DFT results

O6Pb2RuTi (P4/mmm, no. 123) was studied in LDA, where its formation energy equals -1.95 eV/atom. Mg3PdNi8 (P-4m2) was studied in PBEsol, where its formation energy equals -0.18 eV/atom. Within SCAN, CrPbSi (C2, no. 5) (remark: doubtful: it includes the strain energy of another functional's geometry) is found to have a formation energy of 0.28 eV/atom. Cl3Cu2 (R-3c, no. 167) was studied in revPBE (remark: doubtful: it includes the strain energy of another functional's geometry), where its formation energy equals -0.34 eV/atom. Within PBE, pyrite-type palladium disulfide is found to have a formation energy of -0.20 eV/atom. When PdS2 (Pbca) is measured, the formation enthalpy is -81.2 kJ/mol, or -0.281 eV/atom (298 K). ordered Ta0.5Nb0.5N (Pmc21, no. 26) was studied in PET-OMat-S (machine-learned potential), where its formation energy equals -0.79 eV/atom. TiCo6Ge3Si3 (P-6m2) was studied in LDA (remark: doubtful: it includes the strain energy of another functional's geometry), where its formation energy equals -0.56 eV/atom. Within WC, BiAlO3 (P4mm) is found to have a formation energy of -2.15 eV/atom. Within PET-OMat-S (machine-learned potential), ordered GaP0.25As0.75 (Pmm2, no. 25) is found to have a formation energy of -0.35 eV/atom. Within PBE+D3(BJ), InB7N4P4 (Pmm2) is found to have a formation energy of -0.28 eV/atom. Within PBE, VMoN2 (R-3m) (remark: doubtful) is found to have a formation energy of -0.53 eV/atom. Within MACE-MPA-0 (machine-learned potential), ordered PbS0.375Se0.625 (Pm, no. 6) is found to have a formation energy of -0.56 eV/atom. Within r2SCAN, Au2CuInSn4 (P2/m, no. 10) is found to have a formation energy of -0.04 eV/atom. Within PBE, silver indium telluride (AgInTe2) (I-42d, no. 122) is found to have a formation energy of -0.29 eV/atom. As measured, it has a formation enthalpy of -123 kJ/mol. Within LDA, In6P5As (Pmm2) is found to have a formation energy of -0.21 eV/atom. Within optB88-vdW, Sc2Bi2AsCl (P3m1) (remark: doubtful: it includes the strain energy of another functional's geometry) is found to have a formation energy of -0.69 eV/atom.